First-principles data

Compound	System	Theory	Remark	Infrared intensity gained (per cell, as that of one line of the same height) [km/mol]
bare p(2x2) Si(100) slab with buckled Si–Si dimers	gain peak (mostly the umbrella of CH3 bonded to Si) in the infrared difference spectrum (after less before, reacting groups only, field normal to the surface, 20 cm-1 line width) of the step SiMe3Cl → SiMe3* + Cl*, 1.2 nm² cell	r²SCAN+rVV10	not checked against measurements; this method's intensities are noisy on Si and Ge, and weak ones by twofold or more; the product may have lower forms	5.9